Computed values

## Rb₃Ca₂Cl₇ (I4/mmm, tetragonal)
PBEsol results
mean electron mass: 0.43 electron masses

## AlB2N2P (P-6m2)
r2SCAN+D3(BJ) results
remark: doubtful: the gap is so narrow that the bands may be inverted
mean electron mass: 0.09 electron masses

## ScGaAl₄N₆ (Cm, monoclinic)
LAK results
mean electron mass: 0.32 electron masses

## AlB₃N₄ (Pmm2, orthorhombic), at p = 4.5 GPa
PBE+D3(BJ) results
mean electron mass: 0.65 electron masses

## InScO3 (Cm), on the lattice of InGaO3
mBJ results
mean electron mass: 0.51 electron masses

## Ba₃TiSn₂O₉ (P-3m1, trigonal)
PBE results
mean electron mass: 0.35 electron masses

## Li₄SrSe₂Br₂ (P4/mmm, tetragonal), under uniaxial strain of +1.5% in the [110] direction
PBE results
remark: doubtful
mean electron mass: 0.45 electron masses

## Sc₃AlN₄ (Pm, monoclinic), same cell size and shape as In₃AlN₄
r2SCAN results
remark: doubtful
mean electron mass: 1.39 electron masses

## H₄PF (P6₃mc, hexagonal)
PBE results
mean electron mass: 0.54 electron masses

## Ga₃AlO₆ (Cm, monoclinic), -1% (001) biaxial strain
LDA results
mean electron mass: 0.28 electron masses

## RbNaPb₂I₆ (P4/mmm, tetragonal)
LDA results
mean electron mass: 0.13 electron masses

## ZrSeS (P3m1, trigonal)
r2SCAN results
mean electron mass: 0.66 electron masses

## PbAl₂ZrO₆ (R32, rhombohedral), same cell size and shape as BaAl₂ZrO₆
SCAN results
mean electron mass: 1.37 electron masses

## MgZn₃O₄ (P3m1, trigonal), +1.6% (0001) biaxial strain
GLLB-SC results
mean electron mass: 0.29 electron masses

## KScHg₂F₈ (Cm, monoclinic)
PBE results
mean electron mass: 0.84 electron masses

## AlAsS2Se2 (P-4), +1% uniaxial strain along [110]
PBE+D3(BJ) results
remark: doubtful: the differences between the cells may be largely numerical noise or rounding
mean electron mass: 0.74 electron masses

## PbCaHf2O6 (I-42m)
r2SCAN results
remark: doubtful
mean electron mass: 0.45 electron masses

## BaPbTi₂O₆ (Pmm2, orthorhombic), +3% biaxial (001) strain at constant perpendicular cell length
PBEsol results
remark: doubtful
mean electron mass: 0.75 electron masses

## LiYSeTe (P3m1, trigonal)
AM05 results
mean electron mass: 0.54 electron masses

## SnSiC₂ (R3m, rhombohedral)
BLYP results
mean electron mass: 0.33 electron masses

## GaAl₂BN₄ (Pmm2, orthorhombic)
optB88-vdW results
mean electron mass: 0.36 electron masses

## sodium hexafluoroscandate (Fm-3m, cubic)
PBEsol results
mean electron mass: 0.60 electron masses

## TiSiC₂ (R3m, rhombohedral)
r2SCAN+D3(BJ)-ATM results
mean electron mass: 0.71 electron masses

## ScAlN₂ (Cm, monoclinic), -1.5% (010) biaxial strain
SCAN results
mean electron mass: 1.17 electron masses

## Ti2Sn3O10 (Cmmm), +3% shear strain between [001] and [010]
PBE results
mean electron mass: 0.76 electron masses

## Bi4PO4Br (C2/m)
PBE+D3 results
remark: doubtful: the gap is so narrow that the bands may be inverted
mean electron mass: 0.14 electron masses

## InGa₃N₄ (Cm, monoclinic), +1% (100) biaxial strain
LDA results
mean electron mass: 0.10 electron masses

## RbThCuS₃ (Cmcm, orthorhombic)
r2SCAN+D4+SOC results
mean electron mass: 1.03 electron masses

## Ga₂AlAs₃ (Imm2, orthorhombic), under uniaxial strain of +1.6% in the [010] direction
PBE+D3 results
mean electron mass: 0.05 electron masses

## In2Ga3AlAs6 (P1), -2.4% biaxial strain in the (001) plane
r2SCAN results
mean electron mass: 0.06 electron masses

## GeSiO₄ (P2₁/c, monoclinic)
PBE+D3 results
mean electron mass: 0.36 electron masses

## In2GaAlO6 (P-6m2), +1% biaxial strain in the (11-20) plane
PBEsol results
mean electron mass: 0.23 electron masses